Calculated properties

1. La4As2SbBi [#10], neutral La-site vacancy (next to 3 As, 2 Bi and 1 Sb), 32-site supercell, all Δμ = 0 relative to the elemental phases: r²SCAN+SOC (remark: doubtful: it includes the strain energy of another functional's geometry) E_f 5.64 eV
2. (010) Y2Fe2CSn2 surface [#12], 8.1 Å thick: PBEsol work function 4.21 eV
3. ordered Ba0.5Sr0.5Te [#160]: PET-MAD-S 1.6 (machine-learned potential) (remark: without LO-TO splitting) highest phonon wavenumber at q = 0 (without LO–TO splitting) 145 cm-1
4. (101) Mg2Au3Bi surface [#123], 12.7 Å thick: HSE06 density of electronic states g(E) within roughly 0.2 eV on either side of the Fermi level 0.365 states/eV per atom
5. (11-20) La2YO3 surface [#164], 10.5 Å thick: PBEsol density of electronic states g(E) within roughly 0.2 eV on either side of the Fermi level 0.474 states/eV per atom
6. (001) filled beta-Mn-type Mo3Pd2N surface, 6.8 Å thick: HSE03 theoretical E_g 0.00 eV
7. Mo3ReS6Se2 [#44]: rVV10 density of electronic states g(E) within roughly 0.4 eV on either side of the Fermi level 0.305 states/eV per atom
8. Ba2SiO2S2 [#11]: r2SCAN volume per atom 22.1 Å³ per atom
9. (11-20) Ca3InO surface [#194], 10.2 Å thick: PBEsol surface energy per unit area 0.95 J/m^2
10. MnNi2Zn [#225], neutral Zn-site vacancy, 32-site supercell, all Δμ = 0 relative to the elemental phases: r2SCAN E_f 2.39 eV
11. MoPt2SiGe2 [Pmc21], (010) surface, 9.3 Å film: HSE06 work function 4.29 eV
12. Ca2Pt6Si3 [#157]: r2SCAN cell length a 7.314 Å, unit cell dimension c 4.168 Å